At the r2SCAN level, CsCaRhF6 (Imma) shows a Rh–F nearest-neighbor distance of 1.97 Å, a Ca–F nearest-neighbor distance of 2.21 Å and a Cs–F nearest-neighbor distance of 3.14 Å.